Calculations on gaseous SnMe3(NEt2) (name: (diethylamido)trimethyltin) with PBE0-D3(BJ)//ωB97X-D3(BJ) (remark: not checked against measurements) yield a vertical ionization energy of 7.24 eV and an adiabatic ionization energy of 6.71 eV.
With ωB97M-V//ωB97X-D3(BJ), we obtain for gaseous Rh(allyl)3 (name: tris(allyl)rhodium) (remark: not checked against measurements) a vertical ionization energy of 7.69 eV, an adiabatic ionization energy of 7.00 eV, an adiabatic electron affinity (the anion is rearranged) of 0.09 eV and an anion vertical detachment energy (the anion is rearranged) of 1.42 eV.